vdW-DF2 predicts that RuOCl2 (Immm) (at 2 GPa) has a volume per atom of 19 A^3/atom. MACE-MPA-0 (machine-learned potential) gives La2Pt3Hg3 (Amm2) a volume per atom of 24 A^3/atom. r2SCAN meta-GGA gives Ba2PbS3 (P-3m1) a volume per atom of 31 A^3/atom. DFT (PBEsol) predicts that NiPt3Si8 (Pm-3m) (+2.4% biaxial strain in the (110) plane) has a volume per atom of 16 A^3/atom.